Calculations on ordered Mg0.4Hg0.2Zn0.4Se (space group No. 160) with DFT-r2SCAN yield a density of 5.054 g cm⁻³, a mean NN distance of 2.520 Å, a length of lattice vector a of 4.152 Å, a length of lattice vector c of 51.17 Å and a mean distance between the selenium site and the 4 closest atoms of 2.550 Å.
With DFT-PBEsol, we obtain for ordered YTiSn0.75Ge0.25 (space group No. 107) a density of 5.986 g cm⁻³, a mean NN distance of 2.875 Å, a length of lattice vector a of 5.897 Å, a length of lattice vector c of 15.57 Å and a mean distance between the tin site and the 9 closest atoms of 2.983 Å.
With DFT-r2SCAN, we obtain for ZnWO4 (space group I41/a) a density of 7.770 g cm⁻³, a mean NN distance of 1.840 Å, a length of lattice vector a of 4.814 Å and an average distance d_avg from Zn to the 8 nearest atoms of 2.306 Å. As measured, ZnWO4 (P2/c) has a density of 7.87 g/cm³.
With DFT-r2SCAN, we obtain for CaLa3 (space group No. 187) a density of 4.853 g cm⁻³, a mean NN distance of 3.737 Å, a length of lattice vector a of 3.790 Å, a length of lattice vector c of 12.56 Å and a mean distance between the lanthanum site and the 12 closest atoms of 3.791 Å.
With DFT-r2SCAN, we obtain for bixbyite In2O3 ((001) biaxial strain, ε = +1.2%) a density of 6.956 g cm⁻³, a mean NN distance of 2.148 Å, a minimum first-shell distance around In of 2.143 Å, a longest center-to-vertex distance in the In coordination polyhedron of 2.238 Å and an out-of-plane strain ε⊥ for the (001) orientation of -1.206 %. When unstrained In2O3 (D5_3, Ia-3) is measured, the density is 7.179 g/cm³.
Calculations on HfPtGa2 (space group No. 63) with DFT-r2SCAN yield a density of 12.86 g cm⁻³, a mean NN distance of 2.587 Å, a length of lattice vector a of 4.212 Å, a length of lattice vector b of 9.797 Å, a length of lattice vector c of 6.419 Å and an average distance d_avg from Hf to the 17 nearest atoms of 3.138 Å.
With DFT-r2SCAN, we obtain for ε-FeSi (space group P213) (+2% biaxial strain in the (001) plane) a density of 6.348 g cm⁻³, a mean NN distance of 2.272 Å, a minimum first-shell distance around Fe of 2.272 Å, a longest center-to-vertex distance in the Fe coordination polyhedron of 2.740 Å and an out-of-plane strain ε⊥ for the (001) orientation of -1.211 %. As measured, unstrained FeSi (P213) has a density of 6.17 g/cm³.
Calculations on Ta2MoVS8 (space group Pmm2) with r²SCAN+D3(BJ) yield a density of 5.659 g cm⁻³, a mean NN distance of 2.413 Å, a length of lattice vector a of 3.263 Å, a length of lattice vector b of 12.19 Å, a length of lattice vector c of 5.646 Å and a mean distance between the molybdenum site and the 6 closest atoms of 2.420 Å.
With DFT-r2SCAN, we obtain for TaNbMoPd (space group No. 216) a density of 11.89 g cm⁻³, a mean NN distance of 2.785 Å, a length of lattice vector a of 6.431 Å and a mean distance between the palladium site and the 8 closest atoms of 2.785 Å.
With DFT-r2SCAN, we obtain for CaZn2Se3 (space group No. 156) a density of 4.283 g cm⁻³, a mean NN distance of 2.505 Å, a length of lattice vector a of 4.149 Å, a length of lattice vector c of 10.61 Å and a mean distance between the calcium site and the 4 closest atoms of 2.764 Å.
Calculations on Ba2Pt2RhAuB4 (space group No. 21) with DFT-r2SCAN yield a density of 9.313 g cm⁻³, a mean NN distance of 2.378 Å, a length of lattice vector a of 5.484 Å, a length of lattice vector b of 11.95 Å, a length of lattice vector c of 5.486 Å and a mean distance between the platinum site and the 4 closest atoms of 2.194 Å.
With DFT-r2SCAN, we obtain for L12 PdAu3 (space group Pm-3m) a density of 17.20 g cm⁻³, a mean NN distance of 2.877 Å, a length of lattice vector a of 4.068 Å and a shortest Au–X distance (X any atom) of 2.877 Å.
With DFT-r2SCAN, we obtain for MoZr2C3 (space group No. 156) a density of 5.763 g cm⁻³, a mean NN distance of 2.071 Å, a length of lattice vector a of 3.489 Å, a length of lattice vector c of 8.593 Å and a mean distance between the zirconium site and the 4 closest atoms of 2.197 Å.
Calculations on CaZn2In (space group P4/mmm) with DFT-r2SCAN yield a density of 5.534 g cm⁻³, a mean NN distance of 3.075 Å, a length of lattice vector a of 4.555 Å, a length of lattice vector c of 4.131 Å and a mean distance between the zinc site and the 12 closest atoms of 3.123 Å.
Calculations on Sr3SnS4 (space group No. 25) (pressure: 6 GPa) with DFT-HSE06 yield a density of 4.317 g cm⁻³, a mean NN distance of 2.841 Å and a mean first-shell distance at the Sr site of 3.199 Å.
Calculations on Hf2Ni2GaSb (space group I-42d) with DFT-HSE06 yield a density of 10.43 g cm⁻³, a mean NN distance of 2.552 Å, a length of lattice vector a of 5.966 Å, a length of lattice vector c of 11.91 Å and an average distance d_avg from Ga to the 4 nearest atoms of 2.589 Å.
Calculations on PtRh2Cd (space group No. 65) with DFT-r2SCAN yield a density of 13.97 g cm⁻³, a mean NN distance of 2.775 Å, a length of lattice vector a of 5.646 Å, a length of lattice vector b of 7.772 Å, a length of lattice vector c of 2.780 Å and a mean distance between the cadmium site and the 12 closest atoms of 2.784 Å.
Calculations on CeTaSbO (space group P4/nmm) with DFT-PBEsol yield a density of 9.824 g cm⁻³, a mean NN distance of 2.582 Å, a length of lattice vector a of 4.011 Å, a length of lattice vector c of 9.639 Å and a mean distance between the cerium site and the 4 closest atoms of 2.334 Å.
Calculations on CaInMnF6 (space group P312) with DFT-PBEsol (remark: doubtful) yield a density of 3.595 g cm⁻³, a mean NN distance of 2.063 Å, a length of lattice vector c of 5.387 Å and a mean distance between the manganese site and the 6 closest atoms of 1.954 Å.
With DFT-PBEsol, we obtain for SrCd2Sn2 (space group I4/mmm) a density of 6.616 g cm⁻³, a mean NN distance of 3.022 Å, a length of lattice vector a of 4.707 Å, a length of lattice vector c of 12.46 Å and a mean distance between the tin site and the 5 closest atoms of 2.888 Å.
With DFT-r2SCAN, we obtain for TaRh2Al (space group No. 225) a density of 11.55 g cm⁻³, a mean NN distance of 2.683 Å, a length of lattice vector a of 6.197 Å and a mean distance between the rhodium site and the 8 closest atoms of 2.683 Å.
With DFT-r2SCAN, we obtain for ordered In0.5Ga0.5Sb0.5P0.5 (space group No. 129) a density of 6.119 g cm⁻³, a mean NN distance of 2.690 Å, a length of lattice vector a of 5.609 Å, a length of lattice vector c of 5.819 Å and a mean distance between the phosphorus site and the 10 closest atoms of 3.183 Å.
With DFT-r2SCAN, we obtain for TaTi2MoP4 (space group Pmm2) a density of 6.729 g cm⁻³, a mean NN distance of 2.493 Å, a length of lattice vector a of 3.241 Å, a length of lattice vector b of 3.303 Å, a length of lattice vector c of 11.44 Å and a mean distance between the titanium site and the 6 closest atoms of 2.504 Å.
With DFT-r2SCAN, we obtain for NbRu (space group No. 129) a density of 10.07 g cm⁻³, a mean NN distance of 2.616 Å, a length of lattice vector a of 3.162 Å, a length of lattice vector c of 6.396 Å and a mean distance between the niobium site and the 8 closest atoms of 2.750 Å.
With DFT-r2SCAN, we obtain for CaZn2SO6 (space group No. 148) a density of 4.492 g cm⁻³, a mean NN distance of 1.813 Å, a length of lattice vector a of 4.980 Å, a length of lattice vector c of 15.43 Å and a mean distance between the sulfur site and the 6 closest atoms of 1.690 Å.
With DFT-r2SCAN, we obtain for Sr4AsBiO (space group No. 107) a density of 5.156 g cm⁻³, a mean NN distance of 2.790 Å, a length of lattice vector a of 4.909 Å, a length of lattice vector c of 17.38 Å and a mean distance between the arsenic site and the 13 closest atoms of 3.556 Å.
Calculations on Sn5PbC4Ge2 (space group No. 1) with DFT-r2SCAN yield a density of 6.841 g cm⁻³, a mean NN distance of 2.277 Å, a length of lattice vector a of 6.650 Å, a length of lattice vector b of 6.672 Å, a length of lattice vector c of 6.672 Å and an average distance d_avg from Pb to the 2 nearest atoms of 2.342 Å.
Calculations on ordered Hf0.5Ti0.5O2 (space group No. 109) with DFT-r2SCAN yield a density of 7.000 g cm⁻³, a mean NN distance of 1.970 Å, a length of lattice vector a of 6.678 Å, a length of lattice vector c of 6.177 Å and a mean distance between the titanium site and the 6 closest atoms of 1.979 Å. As measured, Hf0.5Ti0.5O2 (Pbcn) has a density of 7.21 g/cm³.
With DFT-r2SCAN, we obtain for Ba2BiSbO2Te3 (space group No. 8) a density of 6.189 g cm⁻³, a mean NN distance of 2.528 Å, a length of lattice vector a of 14.62 Å, a length of lattice vector b of 4.380 Å, a length of lattice vector c of 10.10 Å and an angle between the a and c axes of the conventional cell of 122.2 degrees.
With DFT-r2SCAN, we obtain for SnSi3Ge4 (space group Pm) a density of 4.434 g cm⁻³, a mean NN distance of 2.422 Å, a length of lattice vector a of 5.704 Å, a length of lattice vector b of 4.024 Å, a length of lattice vector c of 8.051 Å and an angle between the a and c axes of the conventional cell of 90.05 degrees.
With DFT-r2SCAN, we obtain for WRu2Cu (space group Pmmm) a density of 13.60 g cm⁻³, a mean NN distance of 2.603 Å, a length of lattice vector a of 3.109 Å, a length of lattice vector b of 3.111 Å, a length of lattice vector c of 5.674 Å and a mean distance between the ruthenium site and the 12 closest atoms of 2.736 Å.
Calculations on Ba4BiTe2I (space group I4/mmm) with DFT-r2SCAN yield a density of 5.238 g cm⁻³, a mean NN distance of 3.500 Å, a length of lattice vector a of 7.103 Å, a length of lattice vector c of 14.33 Å and a mean distance between the bismuth site and the 6 closest atoms of 3.505 Å.